Calculated properties

- Tl3TeO3F3 [R3m]: DFT (r2SCAN) D_calc 7.25 g/cm3, E_compound − E_competing phases 26 meV atom⁻¹, energy of cohesion 3.46 eV atom⁻¹